Simulation summary

sphalerite (zinc sulfide), As_i defect
functional: r²SCAN
r_min(As–S), charge state q = +2: 2.26 angstrom
r_min(As–Zn), charge state q = +1: 2.28 angstrom
r_min(As–S), charge state q = 0: 2.18 angstrom
r_min(As–S), charge state q = -1: 2.20 angstrom